Calculated properties

Hf interstitial in a-Si3N4, net charge 0, mean of per-cell minimum-energy sites by r2SCAN+rVV10 on r2SCAN geometries (remark: not checked against measurements; a learned potential made the glass; the guest binds to a flaw of the glass in some cells) -> solution energy relative to bulk Hf -0.87 eV, formation energy with μ_Hf set to the energy of an isolated Hf atom -7.56 eV
AlN(10-10) terminated by Al–NH2 and N–H groups (one per surface Al and N, respectively), reaction N-H* + N-Al(NH2)2* → (N)2Al(NH2)* + NH3 (condensation; following N-H* + AlMe3 → N-AlMe2* + CH4 and then N-AlMe2* + NH3 → N-AlMe(NH2)* + CH4 and then N-AlMe(NH2)* + NH3 → N-Al(NH2)2* + CH4; the grafted Al is bonded to one N and one NH2 of the surface), cell area 0.93 nm² by HSE06-D3(BJ)//r2SCAN+rVV10 (remark: not checked against measurements; may be largely strain) -> energy barrier 0.60 eV, reverse energy barrier from the product state before desorption 0.28 eV
Si-H bond of Si(SiH3)2F-H, a model cluster for silicon, oxidized by aqueous H2O2 in the presence of NH3, microsolvated by 3 additional waters, 1 M etchant with its components preassociated, oxidation via a stepwise route by r2SCAN-D4/SMD//B3LYP-D4 (remark: this method missed its lab check; no saddle was found, so a constrained structure stands in for it) -> Gibbs free energy of the first transition state (Si-O bond formation and H transfer) relative to the separated reactants at 25 °C 33.2 kJ/mol
Ge(111), with one H on each top Ge atom, etch step (*Ge)2GeCl2 + Cl(g) → (*Ge)GeCl3 + *Ge• (Cl• breaking the Ge-Ge back bond; once the site has reacted with 1 HCl), 1.25 nm² cell by r2SCAN+rVV10 (remark: its electronic state is in doubt) -> interatomic Ge-Cl distance in the activated complex (bond made by the reaction) 2.23 Å, Ge···Ge separation in the transition state, a bond that is broken 3.01 Å, ω_imag at the TS, lower bound on its absolute value 38 cm⁻¹
cubic diamond (C), Se substitutional (Se(C)), charge +1, spin 1/2, about Cs symmetry, nucleus: Se with 4 C at 1.79 to 1.84 Å, part of the defect and with the most spin by PBEsol on HSE06 geometries -> Voronoi spin population of the atom 0.231 electrons
ZrSiO4 (I41/amd), N on O's site next to Y on Zr's site, in its lowest form at each charge by DD-r2SCAN (remark: the pair may not be bound; not checked against measurements) -> (-1/-2) level relative to the valence band maximum 3.81 eV, rate of change with pressure of E_T − E_V for the (-1/-2) level 8 meV/GPa, pressure coefficient of E_C − ε(-1/-2) 19 meV/GPa
monoclinic HfO2 (P2_1/c), N–N defect pair (N(O)–N(O)), most stable configuration of each charge state by HSE06 (remark: the supercell may bias an open shell's anisotropy; not checked against measurements) -> lowest principal value of the force dipole tensor at defect charge q = +3, Fermi level at the top of the valence band (positive when it dilates the crystal) 1.6 eV, intermediate principal value of the force dipole tensor (elastic dipole, positive for dilation of the crystal) in the +3 charge state, E_F at the valence band top 8.7 eV, elastic dipole tensor, max. principal value (q = +3, E_F at VBM, > 0 for expansion) 11.1 eV
interstitial F in amorphous In-Ga oxide (In:Ga = 1:5), mean over sites by HSE06 (relaxed in HSE06) (remark: a learned potential made the glass; not checked against measurements; a lower hop is often missed; one hop doesn't show how mobile it is) -> minimum single-hop activation energy for F migration, q = -1 0.91 eV
the gas-phase reaction CH2CCHCHCHCCH → CHCCHCHCHCCH + H by r2SCAN+rVV10//PBE0-D3(BJ) -> molar reaction enthalpy at 298 K 324.4 kJ/mol
β-Si3N4(0001) covered with NH2 (6.0 nm⁻²) and NH (6.0 nm⁻²), band of the rock of NH2 bonded to Si (one mode per cell) at the reacting site before the step N-H* + N-HfCl3* → (N)2HfCl2* + HCl (earlier: HfCl4 binds at N-H and loses Cl as HCl), 1.5 nm² surface cell by PBEsol (remark: not checked against measurements; less sure, as it couples to atoms that were held) -> out-of-plane IR intensity per cell 4.9 km/mol
6-coordinate surface site on α-AlF3(01-12), top Al atom (originally bonded to 6 F) carrying 3 I (the surface has 3 F fewer), 1.92 nm² supercell by r2SCAN+rVV10 (remark: a state may be metastable) -> q_Bader(Al) 2.40 e, total Bader charge on the ligands -2.05 e, distance the Al atom is displaced outwards 1.19 Å, minimum Al-surface bond length 1.83 Å, number of unbroken bonds between the Al atom and the surface 2
(101)-oriented alpha-cristobalite SiO2 with 4.9 Q3 Si-OH surface sites per nm², band of the antisymmetric N-C stretch of CH3 bonded to N (mixed with the rock of CH3 bonded to N; 3 modes per cell) at the reacting site after the step Hf-O-H* + Zr(NMe2)4 → Hf-O-Zr(NMe2)3* + HNMe2 (earlier: HfCl4 binds at O-H and loses Cl as HCl, then H2O replaces the grafted group's Cl with OH, releasing HCl (three times)), 1.6 nm² surface cell by r2SCAN+rVV10 (remark: the product may have lower forms) -> average bond length for the stretching mode 1.451 Å, longitudinal Cartesian force constant between the bonded atoms 20.1 eV/Å², contribution of the assigned motion to the band 77 %
CoCp2 adsorbed on bare TiN(111), ending in Ti, coverage 1.08 per nm², intact by vdW-DF2 (remark: the same calculation in r2SCAN+rVV10 missed its lab check; partly dissociated, with a bond stretched by over 18%) -> E_ads (negative for stable adsorption) -4.29 eV
adsorbate-free Si(100) with buckled Si-Si dimers in a p(2×2) arrangement, C atom (in C4H12NSi; bonded to 3 H and C; one of 2 alike) of reacted SiH2(NEt2)2 (split into C4H12NSi (on Si) and C4H10N (on Si)), coverage 0.42 × 10¹⁴ cm⁻² by r2SCAN ΔSCF on r2SCAN+rVV10 geometries (remark: its lab check passed, but had no case like this; other products may be lower) -> C 1s core-level binding energy (CLBE, from the surface's pre-adsorption vacuum level, aligned to one measured peak) 290.22 eV
rock-salt MgO, O-site C (C(O)), total magnetic moment 3 μB for q = +1 and 2 μB for q = 0 by HSE06 (remark: such values missed their lab check) -> full width at half maximum of the emission band at 0 K for electron capture at charge +1 0.67 eV, 0 K emission peak width (FWHM) for capture of a VBM hole by the 0 charge state 0.65 eV
P substituting for the Si of a Si dangling bond with three N back-bonds near the interface of Si3N4 on the polar faces of GaN, amorphous Si3N4 on GaN(000-1) (N face), interface no. 2, 5.1 Å from the interface into the Si3N4 by r²SCAN (remark: one site in one model; shallow levels aren't counted) -> most stable defect charge state with the Fermi energy at the valence-band maximum of GaN 1 e, thermodynamically stable charge state at E_F = E_CBM in GaN 0.00 e
hexagonal TaN (P-6m2), Ir impurity, Δμ_i ≤ 0 and vacancy E_f ≥ 0 as the only bounds on the rich limits, no limits from other compounds by RPBE on r2SCAN geometries (remark: not checked against measurements) -> equilibrium activation energy for diffusion by the interstitial mechanism, relative to its most stable site (Ta-rich limit) 9.09 eV, equilibrium activation energy for diffusion by the interstitial mechanism, relative to its most stable site (N-rich limit) 10.98 eV
β-Ga2O3 (C2/m), Ga-site Sr (Sr(Ga)), charge +2, spin 3/2, on the Ga site with 6 O at a mean 2.00 Å, about Cs symmetry, nucleus: Ga with 4 O at 1.83 to 1.92 Å, 4.67 Å from the atom with the most spin, mean of 2 alike by DD-PBE0 on HSE06 geometries (remark: a lower, rearranged state exists; a state with opposed spins is lower; the ground state is unsure) -> Voronoi spin population of the atom -0.004 electrons
HfZrO4 (Pc), F on O's site next to La on Hf's site, polar orthorhombic phase, Hf and Zr in alternate (001) planes, charge -1, spin 1/2, on the O site with 1 Hf and 2 Zr at a mean 2.11 Å, about C1 symmetry, nucleus: Zr with 7 O at 2.07 to 2.21 Å, 3.31 Å from the atom with the most spin by HSE06 (remark: hardly checked against measurements for such a metal; much of the isotropic part may be the PAW potential's error; the isotropic part is numerically unsure by about 3 MHz; the orbital term is left out, and may be large; the isotropic part lacks core polarization) -> ⁹¹Zr principal hyperfine coupling constant of smallest magnitude 9.90 MHz, ⁹¹Zr principal hyperfine coupling constant of intermediate magnitude 17.7 MHz, largest-magnitude principal value of the ⁹¹Zr hyperfine tensor 21.0 MHz
the reaction AlH3(N(CH3)3)* → AlH3* + N(CH3)3* on Mo(110) precovered with 2.3 acac per nm², 1.75 nm² cell, acac: acetylacetonate by r2SCAN+rVV10//rev-vdW-DF2 (remark: the same calculation in rev-vdW-DF2 missed its lab check on clean surfaces' barriers; the layer has a lower arrangement that the search missed; the clean surface was searched harder than the layer; only an estimate, as no saddle converged; the clean surface's cell may differ in width) -> change in transition-state energy from the clean surface, with both energies relative to the gas 0.51 eV
gaseous Cr(CO)4(N2)⁻, doublet, anion of: tetracarbonyl(dinitrogen)chromium by ωB97X-D3(BJ) -> shortest central atom–ligand distance d(Cr–C) 1.808 Å, maximum centre-to-ligand Cr–C distance 1.878 Å, center-to-ligand Cr-N separation 1.951 Å, narrowest C–Cr–C angle 87 degrees, maximum bond angle θ(C-Cr-C) 170 degrees, smallest carbon–chromium–nitrogen angle 92 degrees
W vacancy at the Si-terminated WSi2(112) surface (C11b structure), most stable of the surface-atom displacements tried in the original surface cell by PBEsol + transition-state theory with r2SCAN vibrations (remark: the same calculation in r2SCAN missed its lab check on pure metals' adatoms; its lowest form is Si vacancy plus W vacancy plus Si adatom; a lower path may exist; may depend on the cell's size; this form of the face wouldn't be stable in equilibrium) -> log10 D_defect (cm²/s) at 300 °C, ∥ [11-1] -40.0
the reaction AlCl3* → AlCl2* + Cl* on Ir(111) precovered with 4.8 AlCl per nm², 1.03 nm² cell by rev-vdW-DF2 (remark: this method missed its lab check on clean surfaces' barriers; an adsorbed state may be short-lived) -> forward activation barrier from the adsorbed reactant 0.34 eV
cubic RuSi (Pm-3m), Ag(i) diffusion by r²SCAN -> local magnetic moment on Ag in the most stable configuration 0 μB, defect-induced volume change upon relaxation, lowest-energy state 29.0 Å3, shortest Ag-Si distance in the lowest-energy state 2.63 Å, shortest Ag-Ru distance in the lowest-energy state 2.67 Å
a-InZnO (In:Zn = 1:5), Zn atom (bonded to 4 O; 3.35 Å from the defect) (the higher in coupling of 2 such) at an O vacancy (charge 0; the missing O was bonded to 2 In and 2 Zn; nearest metals In at 1.7 Å, Zn at 1.9 Å, Zn at 2.1 Å, In at 2.9 Å and Zn at 3.2 Å) by LAK on r2SCAN geometries (remark: such values missed their lab check; a learned potential made the glass; it may ionize in a larger cell) -> QCC C_Q for Zn-67 16.2 MHz
a-InGaZnO (In:Ga:Zn = 5:1:6), In atom (bonded to 5 O at 2.03 to 2.50 Å), defect-free, melt-quenched sample 6 by LAK on r2SCAN geometries (remark: such values missed their lab check, which had only other elements; a learned potential made the glass) -> ¹¹⁵In quadrupole coupling C_Q (eQV_zz/h) 282 MHz
bare anatase TiO2(101), surface Ti atom (bonded to 5 O, and to N of the adsorbate; 0.7 Å below the adsorbate-free surface's top heavy atom; one of 2 alike) beside intact adsorbed SiH(NMe2)3, coverage 0.86 per nm² by r2SCAN on r2SCAN+rVV10 geometries (remark: at best metastable, as a reacted form is lower) -> Q_Bader of Ti (ground state) 2.29 e
C2H5 adsorbed on Ru(0001) in the presence of 1.3 preadsorbed ethylbenzene molecules per nm², 1.59 nm² cell, PhEt: ethylbenzene by RPBE//rev-vdW-DF2 (remark: the same calculation in rev-vdW-DF2 missed its lab check on clean surfaces) -> formation energy (reference species: CH4(g), H2(g)) 1.90 eV
near-interface V_W in a-HfO2/1L WSe2, 3.2 Å into the monolayer WSe2 from interface 1, at a site bonded to 6 Se, Fermi level at the VBM of monolayer WSe2, against bcc W by HISS (remark: one site in one model; the carrier is trapped on other atoms nearby; a hybrid's energy for a metal is a doubtful reference; not checked against measurements) -> formation energy of the defect with charge q = -2 6.91 eV
a-InGaO (In:Ga = 1:1), O atom (bonded to 2 In and 2 Ga; 2.89 Å from the defect) at an O vacancy with one H 2.1 Å away (charge -1; as H on metal; the missing O was bonded to 3 Ga; the metals nearest to the vacant site are Ga at 1.7 Å, In at 1.7 Å, Ga at 2.7 Å, Ga at 3.3 Å and Ga at 3.4 Å) by LAK on r2SCAN geometries (remark: such values missed their lab check; a learned potential made the glass; metals trap two of the electrons, and in HSE06 such forms are almost never as stable as charge +1; includes a lasting rearrangement of the glass) -> ¹⁷O quadrupole coupling constant (C_Q) 2.99 MHz
3-atom Fe nucleus on a Ti(0001) substrate, lowest total energy among the structures sampled, no cluster-surface reaction by RPBE (remark: the same calculation in r2SCAN+rVV10 missed its lab check; rests on an intact structure that is metastable against reacting with the surface; the slab's magnetism may be an artefact; its magnetic state differs between methods) -> −E_form per atom of the adsorbed cluster, relative to isolated adatoms (positive = stable) 0.14 eV, energy to remove one atom from the cluster as an isolated adatom 0.29 eV, ΔE per atom relative to bulk metal 0.28 eV, per-atom atomization energy of the supported cluster, to free atoms and the bare surface 3.99 eV
hexagonal Os (P6_3/mmc), self-supporting film (orientation (0001), thickness 0.65 nm), 3 atomic planes, ordered array of 7.7 H adatoms per nm² on the upper surface by r²SCAN -> Fermi-level DOS normalized per conductor atom 0.710 states/(eV atom)